Calculated properties

* U₄ReOsAl₆ in P3̄m1, #164: SevenNet-0 (machine-learned potential) (remark: doubtful: the cell and its end members may not have kept one structure) mixing enthalpy with respect to P63/mmc U₂OsAl₃ and P63/mmc U₂ReAl₃ 1.944 meV/atom